First-principles data

| Formula | Symmetry | Theory | Remark | Maximum zone-center phonon frequency (no LO-TO splitting) [1/cm] |
|---|---|---|---|---|
| InGa5As6 | P3m1 | DFT-PBEsol | without LO-TO splitting | 269 |